DFT results

Compound & Space group & Method & Result \\
\hline
rhombohedral Br8 Cd3 Ge1 & R-3m & r2SCAN+rVV10 & nearest neighbours (Cd–Br) 2.78 Å; nearest neighbours (Ge–Br) 2.81 Å \\
triclinic Be2(BO3)(OH)·H2O & P1 & r2SCAN+rVV10 & electrons per atom (filled shells, H 1s) 0.4; band centre from the valence band top (filled shells, H 1s) -5.75 eV; electrons per atom (filled shells, B 2p) 1.1; band centre from the valence band top (filled shells, B 2p) -4.42 eV; electrons per atom (filled shells, O 2p) 5.0; band centre from the valence band top (filled shells, O 2p) -2.96 eV \\